Computed values

adsorbate-free Cu (111) facet, surface Cu atom (bonded to 9 Cu, and to Br of the adsorbate; level with the adsorbate-free surface's top heavy atom; one of 10 alike) beside reacted GeBr4 (split into Br2Ge (on Cu) and 2 × Br (on Cu)), 1.14 nm⁻² coverage; r²SCAN ΔSCF on r²SCAN+rVV10 geometries (remark: its lab check passed, but had no case like this; other products may be lower); Cu 2p3/2 core-level binding energy relative to EF (calibrated against one experimental peak) 932.63 eV; ΔBE(Cu 2p3/2) vs. the substrate peak -0.18 eV; initial-state contribution to the substrate-referenced copper 2p3/2 binding-energy shift -0.34 eV; core-hole screening contribution to the Cu 2p3/2 BE shift relative to the substrate signal 0.16 eV
Cu2O(111) (clean surface), surface Cu atom (bonded to O; 1.2 Å below the surface's top heavy atom; one of 4 alike); PBEsol ΔSCF on r²SCAN+rVV10 geometries (remark: its lab check passed, but had no case like this; another termination may be more stable; the surface is metastable, as it has a lower form; its calibration, in a metal, may not carry over; less sure for a transition metal in a compound); EB(Cu 2p3/2) (E_vac = 0, calibrated to one experimental line) 937.51 eV